cubic lanthanum stannate [Fd-3m, no. 227], point defect K_La, 1 in 8; DD-RSH-CAM; computed widest DOS gap near the Fermi level E_F 2.974 eV; computed highest occupied to lowest unoccupied eigenvalue gap 1.651 eV; total magnetic moment per cell 2 Bohr magnetons; maximum atom-resolved spin moment 0.515 Bohr magnetons [experiment: undoped La2Sn2O7 (pyrochlore, Fd-3m): band gap 4.5 eV]
tetragonal HgCd2MgTe4 [I-42m, no. 121], point defect Ga_Hg, 1 in 4; HSE06 hybrid DFT (remark: doubtful); computed widest DOS gap near the Fermi level E_F 1.113 eV; total magnetic moment per cell 0.500 Bohr magnetons; maximum atom-resolved spin moment 0.135 Bohr magnetons
tetragonal Al4PAsSb2 [I-4, no. 82], neutral point defect V_Sb (site 2 of 2), 40-atom cell; SOGGA11-X; computed widest DOS gap near the Fermi level E_F 1.520 eV; computed highest occupied to lowest unoccupied eigenvalue gap 0.000 eV; total magnetic moment per cell 1 Bohr magnetons; maximum atom-resolved spin moment 0.046 Bohr magnetons
orthorhombic Zn6MgO7 [Imm2, no. 44], neutral point defect V_Zn (site 1 of 3), 28-atom cell; HSE06 hybrid DFT; computed widest DOS gap near the Fermi level E_F 1.551 eV; computed highest occupied to lowest unoccupied eigenvalue gap 0.278 eV; total magnetic moment per cell 2 Bohr magnetons; maximum atom-resolved spin moment 0.450 Bohr magnetons